Calculated properties

Crystal & Theory & Remark & Result \\
\hline
Nb on W's site beside N on S's site in free-standing monolayer 2H-WS2 & rev-vdW-DF2 & not checked against measurements & formation energy when neutral (from bcc Nb, N2 gas, bcc W and α-S) 0.78 eV \\
N_Te/V_Te complex (vacancy on the opposite side of the layer) in free-standing monolayer 2H-MoTe2 & hybrid DFT (HSE06) & not checked against measurements & neutral-state formation energy with gaseous N2 and solid tellurium as the reference phases 2.42 eV \\
Pb substituting for B in free-standing single-layer h-BN & hybrid DFT (HSE06) & depends on the cell's size; a lower bound, as the guest's own compounds aren't counted; not checked against measurements & formation energy of the neutral defect under B-rich conditions, with μ_Pb referenced to fcc Pb 7.22 eV; formation energy of the neutral defect under N-rich conditions, with μ_Pb referenced to fcc Pb 4.55 eV \\
Se adsorbed on free-standing single-layer 2H-MoSe2 & hybrid DFT (HSE06) & not checked against measurements & ΔHf (neutral, Δμ_Se = 0, bulk Se reference) 1.31 eV; defect formation energy in the neutral charge state, Mo-rich limit 2.47 eV; defect formation energy in the neutral charge state, Se-rich limit 1.31 eV \\
W vacancy in free-standing monolayer 2H-WSe2 under 4% biaxial tensile strain & hybrid DFT (HSE06) & not checked against measurements & uncharged-defect formation energy (μ_W from bulk bcc W) 5.19 eV; defect formation energy in the neutral charge state, W-rich limit 5.19 eV; defect formation energy in the neutral charge state, Se-rich limit 3.38 eV \\
sulfur atom replacing selenium in a free-standing 1T-PtSe2 monolayer & hybrid DFT (HSE06) & a hybrid suits the metal reservoir poorly; a lower bound, as the guest's own compounds aren't counted; not checked against measurements & Pt-rich formation energy for charge state q = 0, with sulfur supplied from α-S -0.69 eV; Se-rich formation energy for charge state q = 0, with sulfur supplied from α-S 0.09 eV \\
single F atom adsorbed on the S side of free-standing 2H Janus MoSSe monolayer & hybrid DFT (HSE06) & not checked against measurements & uncharged-defect formation energy (μ from F2 gas) -0.32 eV \\
single Au adatom on 4% biaxially tensile-strained freestanding monolayer 2H-MoS2 & r²SCAN+rVV10 & not checked against measurements & zero-charge defect formation energy, bulk fcc gold reservoir 2.74 eV \\
OH occupying one selenium site in suspended monolayer GaSe & rev-vdW-DF2 & not checked against measurements & formation energy when neutral (from O2 gas, H2 gas and solid Se) -0.54 eV \\
gallium atom replacing sulfur in a free-standing GaS monolayer & hybrid DFT (HSE06) & not checked against measurements & formation enthalpy of the neutral defect relative to solid Ga and α-S 3.90 eV; defect formation energy in the neutral charge state, Ga-rich limit 2.35 eV; defect formation energy in the neutral charge state, S-rich limit 5.45 eV \\
carbon atom replacing tellurium in a free-standing GaTe monolayer & hybrid DFT (HSE06) & a lower bound, as the guest's own compounds aren't counted; not checked against measurements & neutral-defect formation energy (gallium-rich, C from graphite) 3.28 eV; neutral-defect formation energy (tellurium-rich, C from graphite) 4.21 eV \\
Ta on Hf's site in free-standing monolayer 1T-HfS2 & hybrid DFT (HSE06) & a lower bound, as the guest's own compounds aren't counted; not checked against measurements & formation energy in charge state 0, Hf-rich conditions, with Ta in equilibrium with bcc Ta 2.40 eV; formation energy in charge state 0, S-rich conditions, with Ta in equilibrium with bcc Ta -2.92 eV \\
substitutional defect Ta_W in an unsupported 2H-WTe2 sheet one monolayer thick & hybrid DFT (HSE06) & not checked against measurements & zero-charge formation energy from bcc Ta and bcc W metals -0.85 eV \\
selenium adatom on free-standing single-layer 1T-SnSe2 & hybrid DFT (HSE06) & not checked against measurements & ΔHf (neutral, Δμ_Se = 0, bulk Se reference) 0.83 eV; defect formation energy in the neutral charge state, Sn-rich limit 1.44 eV; defect formation energy in the neutral charge state, Se-rich limit 0.83 eV \\
P on S's site in free-standing monolayer 1T-ZrS2 & hybrid DFT (HSE06) & not checked against measurements & formation energy when neutral (from black P and α-S) 3.05 eV \\
Cr on Zr's site in free-standing monolayer 1T-ZrSe2 & rev-vdW-DF2 & depends on the cell's size; a lower bound, as the guest's own compounds aren't counted; not checked against measurements & formation energy in charge state 0, Zr-rich conditions, with Cr in equilibrium with bcc Cr 3.10 eV; formation energy in charge state 0, Se-rich conditions, with Cr in equilibrium with bcc Cr -0.79 eV \\
NH on P's site in free-standing monolayer phosphorene & rev-vdW-DF2 & not checked against measurements & formation energy when neutral (from N2 gas, H2 gas and black P) 0.79 eV; formation energy when neutral (with P from the monolayer itself and the rest from the elements) 0.90 eV \\
O on Se's site in free-standing monolayer 1T-HfSe2 & r²SCAN+rVV10 & a lower bound, as the guest's own compounds aren't counted; not checked against measurements & formation energy at q = 0 under hafnium-rich conditions with O2 gas as the oxygen source -5.07 eV; formation energy at q = 0 under selenium-rich conditions with O2 gas as the oxygen source -2.87 eV \\